At the optB88-vdW//rev-vdW-DF2 level, the O2* → 2O* step on Rh(211) precovered with hexafluoroacetylacetonate (hfac) at 1.7 per nm² (1.78 nm² cell, hfac: hexafluoroacetylacetonate) (remark: the same calculation in rev-vdW-DF2 missed its lab check on clean surfaces' barriers; the layer has a lower arrangement that the search missed; the search may have missed a lower arrangement of the layer) shows an intrinsic activation energy of the surface step, from the adsorbed reactant of 0.20 eV and a reverse activation barrier from the separately adsorbed products of 2.80 eV.
According to r²SCAN+rVV10//rev-vdW-DF2, the SiH2CH3* fragmentation step giving CH3* + SiH2* on a Ti5Si3(0001) slab with an Si/Ti mixed termination (remark: the same calculation in rev-vdW-DF2 missed its lab check; run without spin, with rev-vdW-DF2's change with spin added; the program warned about an electronic state) has an intrinsic activation energy of the surface step, from the adsorbed reactant of 1.60 eV.
At the optB88-vdW//rev-vdW-DF2 level, the NiSi2(111) surface reaction SiH2I2* → SiHI2* + H* (Si-terminated slab, 15.6 at./nm² of preadsorbed Si) (1.15 nm² cell) (remark: the same calculation in rev-vdW-DF2 missed its lab check on clean surfaces' barriers; a lower path, on which other bonds change too, may exist; only an estimate, as no saddle converged) shows an intrinsic activation energy of the surface step, from the adsorbed reactant of 0.56 eV and an apparent activation energy relative to the gas-phase reactant of -0.02 eV.
At the optB88-vdW//rev-vdW-DF2 level, dissociation of adsorbed Al(C2H5)Cl into Al(C2H5)* and Cl* on Al-terminated Ni2Al3(10-11) (remark: the same calculation in rev-vdW-DF2 missed its lab check) shows an intrinsic activation energy of the surface step, from the adsorbed reactant of 0.02 eV.
According to rev-vdW-DF2, the reaction Co(iPr-amd)2* → Co(CH3CH(CH2)NC(CH3)NCH(CH3)CH3)(iPr-amd)* + H* on Co/Si-terminated CoSi(100) precovered with 20.5 Co per nm² (1.56 nm² cell, iPr-amd: N,N'-diisopropylacetamidinate) (remark: this method missed its lab check on clean surfaces' barriers) has an intrinsic activation energy of the surface step, from the adsorbed reactant of 0.66 eV and an apparent activation energy relative to the gas-phase reactant of -4.31 eV.
According to RPBE//rev-vdW-DF2, the reaction Ti(N(CH3)2)3(Cp)* → Ti(N(CH3)2)3* + (Cp)* on Si-terminated C54-TiSi2(111) precovered with 17.6 Ti per nm² (1.82 nm² cell) (remark: the program warned about an electronic state; an adsorbed state may be short-lived) has an intrinsic activation energy of the surface step, from the adsorbed reactant of 0.00 eV.
According to rev-vdW-DF2, the reaction ZrCpCl3* → Zr(cyclo[CCHCHCHCH])Cl3* + H* on Al-terminated D023-ZrAl3(110) (remark: this method missed its lab check; further bonds break past the saddle) has an intrinsic activation energy of the surface step, from the adsorbed reactant of 0.88 eV and an apparent activation energy relative to the gas-phase reactant of -0.76 eV.
At the RPBE//rev-vdW-DF2 level, the reaction Mo(Cp)* → Mo(cyclo[CCHCHCHCH])* + H* on Mo/Si-terminated tetragonal MoSi2(110) shows an intrinsic activation energy of the surface step, from the adsorbed reactant of 1.07 eV.